First-principles data

- hafnium zirconate (Pc, monoclinic), Ta–Si complex (Ta_Hf–Si_Hf), polar orthorhombic phase, Hf and Zr in alternate (001) planes, charge -1, C1 symmetry, atom: the defect's Si, with 3 O as neighbours: DFT-r2SCAN on-site force constant along the stiffest axis (all other atoms fixed) 20.8 eV/Å², self-force constant along the middle principal axis with the rest of the lattice frozen 16.3 eV/Å², lowest eigenvalue of the single-atom Hessian (all other atoms frozen) 14.2 eV/Å²
- wurtzite gallium mononitride (P63mc, hexagonal), N–Sc complex (N_i–Sc_Ga), charge +2, Cs symmetry, atom: the defect's N, with 1 N, 1 Ga and 1 Sc as neighbours: DFT-r2SCAN on-site force constant along the stiffest axis (all other atoms fixed) 92.4 eV/Å², self-force constant along the middle principal axis with the rest of the lattice frozen 7.76 eV/Å², lowest eigenvalue of the single-atom Hessian (all other atoms frozen) 2.71 eV/Å²
- 4H-carborundum, Ti–Mg complex (Ti_Si–Mg_Si), 4H polytype, charge -1, C1 symmetry, atom: the defect's Mg, with 4 C as neighbours: DFT-r2SCAN on-site force constant along the stiffest axis (all other atoms fixed) 14.1 eV/Å², self-force constant along the middle principal axis with the rest of the lattice frozen 12.8 eV/Å², lowest eigenvalue of the single-atom Hessian (all other atoms frozen) 10.4 eV/Å²
- alpha-quartz germanium(IV) oxide (P3121, trigonal), Si–F complex (Si_Ge–F_O), charge +1, C1 symmetry, atom: the defect's F, with 1 Si, 6 O and 1 Ge as neighbours: DFT-r2SCAN on-site force constant along the stiffest axis (all other atoms fixed) 33.9 eV/Å², self-force constant along the middle principal axis with the rest of the lattice frozen 3.79 eV/Å², lowest eigenvalue of the single-atom Hessian (all other atoms frozen) 3.19 eV/Å²
- h-BN (P63/mmc), C on B's site next to C on N's site, at the measured lattice, charge 0, C2v symmetry, atom: the other of the defect's two C, with 1 C and 2 B as neighbours: DFT-r2SCAN on-site force constant along the stiffest axis (all other atoms fixed) 66.9 eV/Å², self-force constant along the middle principal axis with the rest of the lattice frozen 57.6 eV/Å², lowest eigenvalue of the single-atom Hessian (all other atoms frozen) 9.57 eV/Å²
- wurtzite aluminium nitride (P63mc, hexagonal), Ca–B complex (Ca_Al–B_Al), charge -1, Cs symmetry, atom: the defect's B, with 3 N as neighbours: DFT-r2SCAN on-site force constant along the stiffest axis (all other atoms fixed) 34.8 eV/Å², self-force constant along the middle principal axis with the rest of the lattice frozen 22.8 eV/Å², lowest eigenvalue of the single-atom Hessian (all other atoms frozen) 12.6 eV/Å²